PBEsol+DMFT gives Cr1 Ni1 P1 Pt4 (P4/mmm, No. 123) a largest lasting moment of a d shell in the paramagnet of 3.475 μB and a largest instantaneous moment of a d shell of 3.717 μB.
PBEsol+DMFT predicts that Hf2Ir2Co2InGa (P-4m2) (-2% biaxial strain in the (001) plane) has a largest lasting moment of a d shell in the paramagnet of 0.629 μB, a largest instantaneous moment of a d shell of 1.489 μB and a mass enhancement of the quasiparticles of 1.940.
PBEsol+DMFT predicts that N5 Ti1 V2 Zr2 (R3m, No. 160) has a largest lasting moment of a d shell in the paramagnet of 1.524 μB, a largest instantaneous moment of a d shell of 2.219 μB and a mass enhancement of the quasiparticles of 3.048.
PBEsol+DMFT predicts that Fe2 Ir1 Rh1 Zr4 (P4/mmm, No. 123) has a largest lasting moment of a d shell in the paramagnet of 0.982 μB, a largest instantaneous moment of a d shell of 1.913 μB and a mass enhancement of the quasiparticles of 1.984.